| Compound | Symmetry | Method | Remark | Mean electron effective mass [electron masses] |
|---|---|---|---|---|
| GaAsO4 | Cmmm | DFT (r2SCAN) | - | 0.24 |
| CaHf2O7Zr | C2, monoclinic | DFT (r2SCAN) | - | 0.52 |
| AlGa2P2Sb | Cm, monoclinic | DFT (r2SCAN) | - | 0.26 |
| AlB4N5 | Imm2 | DFT (PBEsol) | doubtful | 0.40 |
| Cd3Pb2STe4 | R3m, rhombohedral | AM05 | - | 0.19 |
| PoSe2 | C2/m | HSE06+D3(BJ) | doubtful | 0.11 |
| K4IBrCl2F4 | Amm2 | vdW-DF-cx | - | 1.43 |
| AgAsO4Sr | Cmcm, orthorhombic | DFT (PBEsol) | - | 0.36 |
| Cd2GeSe4 | I-42m, tetragonal | mTASK | - | 0.29 |
| CaCsFI3Rb | Imm2, orthorhombic | DFT (r2SCAN) | - | 0.37 |
| Sn3S4Se2 | P3m1 | PBEsol+SOC | - | 0.38 |
| La4O4STe | Cmmm, orthorhombic | DFT (PBEsol) | - | 0.66 |
| AlAsIn2P2 | P3m1, trigonal | TASK | - | 0.14 |
| Ge3N8Si2Sn | R3m, rhombohedral | DFT (r2SCAN) | - | 0.42 |
| Ge4SSe2Te | R3m, rhombohedral | DFT (PBEsol) | doubtful: it relaxed to a cell whose proportions differ from the given one's by over 8% | 0.14 |
| AsAuCO | P21/m, monoclinic | rVV10 | - | 0.68 |